Simulation summary

1. silanol-terminated SiO2 (α-cristobalite, (101) face) with 4.9 single ≡Si–OH sites per nm², surface O atom (bonded to Si, and to Mg of the adsorbate; 0.3 Å below the adsorbate-free surface's top heavy atom) beside the adsorbed product of the step O-Mg(C5H5)* + O3 → O-Mg(C5H5O3)* (earlier: MgCp2 binds at O-H and loses Cp as CpH), adsorption density 0.61 nm⁻²: PBEsol ΔSCF on r²SCAN+rVV10 geometries (remark: its lab check passed, but had no case like this; the product may have lower forms) core-level O 1s binding energy (from the vacuum level of the adsorbate-free surface, calibrated to one measured line) 535.78 eV, core-level O 1s binding-energy shift (relative to the substrate's own line) -2.16 eV
2. bare α-Al2O3(1-102), surface O atom (bonded to H and 3 Al; donating an H bond to Cl; 0.1 Å above the adsorbate-free surface's top heavy atom) beside reacted HCl (split into Cl (on Al) and H (on O)), coverage 0.82 per nm²: PBEsol ΔSCF on r²SCAN+rVV10 geometries (remark: its lab check passed, but had no case like this; other products may be lower) core-level O 1s binding energy (from the vacuum level of the adsorbate-free surface, calibrated to one measured line) 537.77 eV, core-level O 1s binding-energy shift (relative to the substrate's own line) 1.65 eV
3. amorphous HfO2 with a surface OH density of 6.7 nm⁻², surface O atom (bonded to 3 Hf, and to Si of the adsorbate; 3.5 Å below the adsorbate-free surface's top heavy atom) beside intact adsorbed SiH3Cl, adsorption density 0.84 nm⁻²: HSE06 ΔSCF on r²SCAN+rVV10 geometries (remark: its lab check passed, but had no case like this; one small patch, and a learned potential made the glass; at best metastable, as a reacted form is lower) core-level O 1s binding energy (from the vacuum level of the adsorbate-free surface, calibrated to one measured line) 535.28 eV, core-level O 1s binding-energy shift (relative to the substrate's own line) 0.93 eV
4. hydroxylated anatase TiO2(001) surface (4.7 terminal OH/nm²), O atom (in C11H19O2Ti; bonded to H and Ti, and to Ti of the surface) of the adsorbed product of the step O-Ti(C5Me5)(OMe)2* + H2O → O-Ti(C5Me5)(OH)(OMe)* + MeOH (earlier: Ti(C5Me5)(OMe)3 binds at O-H and loses OMe as MeOH), adsorption density 0.78 nm⁻²: r²SCAN ΔSCF on r²SCAN+rVV10 geometries (remark: its lab check passed, but had no case like this; the real surface's full reconstruction is left out; the product may have lower forms) core-level O 1s binding energy (from the vacuum level of the adsorbate-free surface, calibrated to one measured line) 537.56 eV, core-level O 1s binding-energy shift (relative to the substrate's own line) 1.91 eV, initial-state part of the O 1s shift (relative to the substrate's own line) 0.66 eV, final-state (screening) part of the O 1s shift (relative to the substrate's own line) 1.25 eV
5. Si(100)(2×1) with 0.5 ML OH and 0.5 ML H paired on each dimer, with OH confined to one side of the row, surface O atom (bonded to 2 Si; 0.9 Å below the adsorbate-free surface's top heavy atom) beside reacted GeCl4 (split into Cl3Ge (on Si) and Cl (on Si)), adsorption density 0.85 nm⁻²: HSE06 ΔSCF on r²SCAN+rVV10 geometries (remark: its lab check passed, but had no case like this; the surface is metastable, as it has a lower form; includes a rearrangement of the slab; other products may be lower) core-level O 1s binding energy (from the vacuum level of the adsorbate-free surface, calibrated to one measured line) 535.63 eV
6. bare GaN(10-10) surface, O atom (bonded to C, and to Ga of the surface; one of 2 alike) of intact adsorbed CO2, adsorption density 1.01 nm⁻²: PBEsol ΔSCF on r²SCAN+rVV10 geometries (remark: its lab check passed, but had no case like this) core-level O 1s binding energy (from the vacuum level of the adsorbate-free surface, calibrated to one measured line) 536.62 eV
7. surface-hydroxylated m-ZrO2(-111) (4.5 OH_br/nm²), surface O atom (bonded to H, and to C of the adsorbate; 1.3 Å above the adsorbate-free surface's top heavy atom) beside reacted CF2 (split into CHFO (with OH from the slab, on Zr) and F (on Zr)), adsorption density 0.75 nm⁻²: r²SCAN ΔSCF on r²SCAN+rVV10 geometries (remark: its lab check passed, but had no case like this; other products may be lower; less sure, as electrons probably drifted into a level that the hole pulls down) core-level O 1s binding energy (from the vacuum level of the adsorbate-free surface, calibrated to one measured line) 540.64 eV, core-level O 1s binding-energy shift (relative to the substrate's own line) 5.98 eV, final-state (screening) part of the O 1s shift (relative to the substrate's own line) 1.79 eV
8. hydroxylated rutile-phase SnO2(110) with 4.7 on-top OH and 4.7 bridging OH per square nanometre, surface O atom (bonded to H and Sn, and to Ga of the adsorbate; donating an H bond to O; 0.1 Å above the adsorbate-free surface's top heavy atom) beside the adsorbed product of the step O-GaEt2* + H2O → O-GaEt(OH)* + C2H6 (earlier: GaEt3 binds at O-H and loses Et as C2H6), adsorption density 0.78 nm⁻²: HSE06 ΔSCF on r²SCAN+rVV10 geometries (remark: its lab check passed, but had no case like this; the product may have lower forms) core-level O 1s binding energy (from the vacuum level of the adsorbate-free surface, calibrated to one measured line) 537.47 eV, core-level O 1s binding-energy shift (relative to the substrate's own line) 1.44 eV
9. amorphous Si3N4 with 4.3 F and 4.3 NH per nm², O atom (in O2; bonded to O, and to Si of the surface) of reacted O3 (split into O (on N) and O2 (on Si)), coverage 0.86 per nm²: HSE06 ΔSCF on r²SCAN+rVV10 geometries (remark: its lab check passed, but had no case like this; one small patch, and a learned potential made the glass; the surface is metastable, as it has a lower form; other products may be lower) core-level O 1s binding energy (from the vacuum level of the adsorbate-free surface, calibrated to one measured line) 537.87 eV
10. bare Ta(110), O atom (bonded to C, and to 2 Ta of the surface) of intact adsorbed hexafluoroacetylacetone (enol), coverage 0.81 per nm²: RPBE ΔSCF on r²SCAN+rVV10 geometries (remark: its lab check passed, but had no case like this) core-level O 1s binding energy (from the Fermi level, calibrated to one measured line) 531.89 eV
11. amorphous Ta2O5 with a surface OH density of 4.7 nm⁻², surface O atom (bonded to 2 Ta, and to Hf of the adsorbate; 1.9 Å below the adsorbate-free surface's top heavy atom) beside the adsorbed product of the step O-H* + O-Hf(NMe2)3* → (O)2Hf(NMe2)2* + HNMe2 (earlier: Hf(NMe2)4 binds at O-H and loses NMe2 as HNMe2), adsorption density 0.79 nm⁻²: r²SCAN ΔSCF on r²SCAN+rVV10 geometries (remark: its lab check passed, but had no case like this; one small patch, and a learned potential made the glass; the surface is metastable, as it has a lower form; the product may have lower forms) core-level O 1s binding energy (from the vacuum level of the adsorbate-free surface, calibrated to one measured line) 535.23 eV, core-level O 1s binding-energy shift (relative to the substrate's own line) -0.01 eV, initial-state part of the O 1s shift (relative to the substrate's own line) -0.15 eV, final-state (screening) part of the O 1s shift (relative to the substrate's own line) 0.14 eV
12. pristine (0001) facet of hexagonal-phase La2O3, surface O atom (bonded to O and 4 La; 2.2 Å below the adsorbate-free surface's top heavy atom) beside reacted F2 (split into 2 × F (on La)), adsorption density 0.83 nm⁻²: r²SCAN ΔSCF on r²SCAN+rVV10 geometries (remark: its lab check passed, but had no case like this; other products may be lower; a little less sure, as it converged slowly) core-level O 1s binding energy (from the vacuum level of the adsorbate-free surface, calibrated to one measured line) 536.18 eV
13. clean W(110), O atom (bonded to C and Si, and to 2 W of the surface) of intact adsorbed Si(OEt)4, adsorption density 0.88 nm⁻²: r²SCAN ΔSCF on r²SCAN+rVV10 geometries (remark: its lab check passed, but had no case like this; partly dissociated, with a bond stretched by over 18%; at best metastable, as a reacted form is lower) core-level O 1s binding energy (from the Fermi level, calibrated to one measured line) 532.20 eV
14. bare (010) β-Ga2O3, surface O atom (bonded to Ga, and to Mo of the adsorbate; 1.1 Å above the adsorbate-free surface's top heavy atom) beside reacted MoO2Cl2 (split into ClMoO2 (on Ga and O) and Cl (on Ga)), adsorption density 0.73 nm⁻²: PBEsol ΔSCF on r²SCAN+rVV10 geometries (remark: its lab check passed, but had no case like this; the surface is metastable, as it has a lower form; other products may be lower) core-level O 1s binding energy (from the vacuum level of the adsorbate-free surface, calibrated to one measured line) 536.92 eV, core-level O 1s binding-energy shift (relative to the substrate's own line) 0.50 eV
15. hydroxylated wurtzite ZnO(10-10), with 3.0 terminal OH, 3.0 bridging OH and 3.0 H2O per nm², surface O atom (bonded to H and 3 Zn; donating an H bond to O; 1.7 Å below the adsorbate-free surface's top heavy atom) beside reacted acetic acid (split into C2H3O2 (on Zn) and H (on O)), coverage 0.75 per nm²: HSE06 ΔSCF on r²SCAN+rVV10 geometries (remark: other products may be lower) core-level O 1s binding energy (from the vacuum level of the adsorbate-free surface, calibrated to one measured line) 536.46 eV, core-level O 1s binding-energy shift (relative to the substrate's own line) 1.51 eV
16. AlN(10-10) surface with every topmost Al capped by one OH and every topmost N by one H, surface O atom (bonded to H and Al, and to Mo of the adsorbate; donating an H bond to O; level with the adsorbate-free surface's top heavy atom; one of 2 alike) beside intact adsorbed MoO2Cl2, adsorption density 1.08 nm⁻²: PBEsol ΔSCF on r²SCAN+rVV10 geometries (remark: its lab check passed, but had no case like this; the surface is metastable, as it has a lower form) core-level O 1s binding energy (from the vacuum level of the adsorbate-free surface, calibrated to one measured line) 536.75 eV
17. W(110)/m-HfO2(010)/W(110) (+5.6 O/nm²), O atom (bonded to 2 Hf at 1.95 to 1.99 Å and 1 W at 2.15 Å; 2.0 Å from the defect's centre; 2.2 Å into the monoclinic HfO2(010) from the electrode's outer plane) at an O vacancy (3.9 Å into the monoclinic HfO2(010) from the electrode's outer plane) in a stack: r²SCAN ΔSCF (remark: atoms' shifts narrowly missed their lab check; one small model of the interface; includes a wider rearrangement of the stack; the oxide's binding energies are probably too high) core-level O 1s binding energy (from the Fermi level, calibrated to one measured line) 530.79 eV
18. bare In0.5Ga0.5As(110), O atom (bonded to H and C) of intact adsorbed HCOOH, coverage 0.69 per nm²: PBEsol ΔSCF on r²SCAN+rVV10 geometries (remark: its lab check passed, but had no case like this; the alloy is an ordered stand-in; less sure, as electrons probably drifted into a level that the hole pulls down) core-level O 1s binding energy (from the vacuum level of the adsorbate-free surface, calibrated to one measured line) 538.84 eV
19. surface-hydroxylated bixbyite-structured In2O3(111) bearing 3.4 bridge-bonded OH per nm², O atom (in C5H7O2; bonded to C, and to In of the surface; one of 2 alike) of reacted acetylacetone (enol) (split into C5H7O2 (on In) and H (on O)), adsorption density 0.56 nm⁻²: r²SCAN ΔSCF on r²SCAN+rVV10 geometries (remark: other products may be lower) core-level O 1s binding energy (from the vacuum level of the adsorbate-free surface, calibrated to one measured line) 535.87 eV, core-level O 1s binding-energy shift (relative to the substrate's own line) 2.00 eV, initial-state part of the O 1s shift (relative to the substrate's own line) 0.96 eV, final-state (screening) part of the O 1s shift (relative to the substrate's own line) 1.04 eV
20. bare Co(0001), O atom (bonded to C, and to Co of the surface; one of 2 alike) of intact adsorbed CoCp(CO)2, coverage 1.19 per nm²: PBEsol ΔSCF on r²SCAN+rVV10 geometries (remark: its lab check passed, but had no case like this) core-level O 1s binding energy (from the Fermi level, calibrated to one measured line) 530.92 eV
21. Ge(100)(2×1) with 0.5 ML OH and 0.5 ML H paired on each dimer, with OH confined to one side of the row, surface O atom (bonded to Ge, and to Ti of the adsorbate; 0.1 Å above the adsorbate-free surface's top heavy atom) beside the adsorbed product of the step O-H* + Ti(OiPr)4 → O-Ti(OiPr)3* + iPrOH, adsorption density 0.78 nm⁻²: PBEsol ΔSCF on r²SCAN+rVV10 geometries (remark: its lab check passed, but had no case like this; the product may have lower forms) core-level O 1s binding energy (from the vacuum level of the adsorbate-free surface, calibrated to one measured line) 535.05 eV
22. amorphous InGaZnO4 with a surface OH density of 6.9 nm⁻², surface O atom (bonded to H, and to Hf of the adsorbate; accepting an H bond from O, donating an H bond to O; 1.5 Å below the adsorbate-free surface's top heavy atom) beside the adsorbed product of the step O-H* + O-Hf(NMe2)3* → (O)2Hf(NMe2)2* + HNMe2 (earlier: Hf(NMe2)4 binds at O-H and loses NMe2 as HNMe2), adsorption density 0.86 nm⁻²: HSE06 ΔSCF on r²SCAN+rVV10 geometries (remark: its lab check passed, but had no case like this; one small patch, and a learned potential made the glass; the surface is metastable, as it has a lower form; the product may have lower forms) core-level O 1s binding energy (from the vacuum level of the adsorbate-free surface, calibrated to one measured line) 535.22 eV, core-level O 1s binding-energy shift (relative to the substrate's own line) 0.68 eV
23. clean c-TaN(100) with a distorted structure, O atom (bonded to C, and to Ta of the surface) of intact adsorbed CF3COOH, adsorption density 0.65 nm⁻²: RPBE ΔSCF on r²SCAN+rVV10 geometries (remark: its lab check passed, but had no case like this; the thin slab distorts; the surface is metastable, as it has a lower form; the slab is probably too thin, so it may be 0.4 eV off) core-level O 1s binding energy (from the Fermi level, calibrated to one measured line) 531.14 eV
24. clean Pt(111), O atom (bonded to H and C; donating an H bond to O) of intact adsorbed hexafluoroacetylacetone (enol), adsorption density 0.94 nm⁻²: PBEsol ΔSCF on r²SCAN+rVV10 geometries (remark: its lab check passed, but had no case like this) core-level O 1s binding energy (from the Fermi level, calibrated to one measured line) 532.00 eV